Relaxed structures from a DFT study of one impact of a neutral 25 eV Xe atom on initially bare Si(100), with buckled dimers (p(2×2)), after adding 13.5 F per nm²; incident along the normal, on a line that passes 0.72 Å from F 1.0 Å above the top and 1.81 Å from Si 0.2 Å below the top

They can include metastable forms, forms that only their symmetry keeps from distorting, and reference structures, such as a clean host or a free molecule. Many lattices were held, and may come from another functional. Learned potentials proposed many of the starting structures, and made any amorphous part.

A slab after an impact (32 F, 32 H and 112 Si atoms), relaxed in r2SCAN with the first 64 atoms held:
176
Lattice="10.8715 10.8715 0 -10.8715 10.8715 0 0 0 24.9" pbc="T T F"
H -1.903 3.509 2
H 3.515 3.532 2.007
H -0.791 4.621 2
H 4.622 4.638 2.007
H -4.622 6.233 2.007
H 0.791 6.251 2
H -3.515 7.339 2.007
H 1.903 7.362 2
H -7.338 8.945 2
H 3.533 8.945 2
H -1.92 8.968 2.007
H 8.951 8.968 2.007
H -6.227 10.056 2
H -0.814 10.074 2.007
H 4.644 10.056 2
H 10.057 10.074 2.007
H -10.057 11.669 2.007
H -4.644 11.687 2
H 0.814 11.669 2.007
H 6.227 11.687 2
H -8.951 12.775 2.007
H -3.533 12.798 2
H 1.92 12.775 2.007
H 7.338 12.798 2
H -1.903 14.381 2
H 3.515 14.404 2.007
H -0.791 15.492 2
H 4.621 15.51 2.007
H -4.622 17.105 2.007
H 0.791 17.123 2
H -3.515 18.211 2.007
H 1.903 18.234 2
Si 0 0 2.928
Si -2.718 2.718 2.928
Si 2.718 2.718 2.928
Si -5.436 5.436 2.928
Si 0 5.436 2.928
Si 5.436 5.436 2.928
Si -8.154 8.154 2.928
Si -2.718 8.154 2.928
Si 2.718 8.154 2.928
Si 8.154 8.154 2.928
Si -5.436 10.872 2.928
Si 0 10.872 2.928
Si 5.436 10.872 2.928
Si -2.718 13.589 2.928
Si 2.718 13.589 2.928
Si 0 16.307 2.928
Si -1.359 1.359 4.287
Si -4.077 4.077 4.287
Si 1.359 4.077 4.287
Si -6.795 6.795 4.287
Si -1.359 6.795 4.287
Si 4.077 6.795 4.287
Si -9.513 9.513 4.287
Si -4.077 9.513 4.287
Si 1.359 9.513 4.287
Si 6.795 9.513 4.287
Si -6.795 12.231 4.287
Si -1.359 12.231 4.287
Si 4.077 12.231 4.287
Si -4.077 14.948 4.287
Si 1.359 14.948 4.287
Si -1.359 17.666 4.287
Si 0.034 8.115 5.545
Si 2.722 5.428 5.616
Si 5.419 8.167 5.644
Si -2.706 10.858 5.625
Si 8.125 10.904 5.64
Si -5.434 13.581 5.565
Si -0.012 13.6 5.626
Si 5.4 13.625 5.63
Si 0.003 19.021 5.597
Si 0.004 2.726 5.654
Si -2.654 5.402 5.651
Si -5.45 8.149 5.669
Si -8.137 10.845 5.724
Si 2.745 10.864 5.676
Si -2.743 16.318 5.67
Si 2.68 16.356 5.665
Si -3.994 6.803 6.94
Si 1.355 6.812 6.923
Si -1.283 9.454 6.863
Si -4.122 12.224 6.922
Si -6.779 14.91 6.9
Si -1.34 20.392 6.899
Si 1.342 1.394 7.039
Si 6.759 6.837 7.022
Si 1.388 12.29 6.971
Si 6.75 12.293 6.994
Si -1.381 14.922 7.007
Si 4.06 15.005 7
Si 1.278 17.695 7.038
Si -1.307 4.067 7.097
Si 4.111 9.497 7.086
Si -6.846 9.384 7.157
Si 0.087 10.792 8.176
Si 2.764 2.764 8.341
Si -5.307 5.424 8.269
Si 5.385 5.383 8.289
Si -2.599 8.151 8.288
Si 8.18 8.224 8.285
Si -5.435 10.875 8.33
Si 10.758 10.933 8.314
Si -2.774 13.544 8.309
Si 0.099 5.503 8.391
Si 2.706 8.065 8.36
Si 5.481 10.91 8.428
Si 8.114 13.599 8.422
Si 2.698 13.671 8.378
Si -0.062 16.287 8.383
Si 2.477 18.987 8.61
F -6.045 6.584 9.136
Si -1.771 11.65 9.236
Si -3.501 10.04 9.359
Si 1.909 4.572 9.61
Si 3.631 6.267 9.589
Si 7.351 10.009 9.582
Si 9.017 11.792 9.62
Si -4.132 14.898 9.641
Si 1.347 9.466 9.668
Si -6.799 12.197 9.663
Si 4.051 12.291 9.682
Si 1.593 15.31 9.725
Si -1.379 17.717 9.68
Si -4.07 4.14 9.784
Si -1.264 6.879 9.756
Si 1.068 20.468 9.792
Si 2.164 17.494 10.397
Si -3.099 16.625 10.788
F 6.627 6.898 10.873
Si -8.456 11.144 10.912
Si 2.46 11.093 10.883
Si -2.893 5.777 11.002
Si -0.406 8.69 11.025
Si 5.461 13.549 11.031
Si -5.522 13.612 11.001
F 1.201 12.119 11.055
Si -0.586 19.369 11.1
Si -2.091 10.394 11.204
F 1.593 1.613 11.272
F -3.815 7.058 11.274
F -0.405 3.391 11.457
F 4.629 8.672 11.462
Si 0.89 4.291 11.684
Si 4.011 7.219 11.682
Si 8.189 9.594 11.724
F 6.363 12.388 11.679
Si 0.669 14.651 11.789
F -0.787 13.498 11.875
F -6.462 14.59 11.858
Si 9.162 11.664 12.02
F 0.303 5.719 12.07
F -4.64 12.78 12.05
F 4.74 14.28 12.249
F 2.561 7.48 12.275
F -7.873 10.592 12.282
F -2.823 16.187 12.292
F -2.484 5.212 12.431
F 2.864 10.731 12.378
Si 3.306 17.515 12.41
F -5.992 6.465 12.451
F -0.114 15.841 12.463
F -0.006 8.412 12.552
F -0.097 18.897 12.56
F -0.266 0.545 12.664
Si -1.43 12.034 12.665
F 4.812 6.471 12.816
F 7.487 8.693 12.852
F 8.586 12.882 12.859
F 1.546 13.925 12.871
F 1.653 3.792 12.965
F -7.844 7.959 13.243
F 2.706 16.307 13.26
F -0.145 11.585 13.455
F -2.415 12.767 13.641
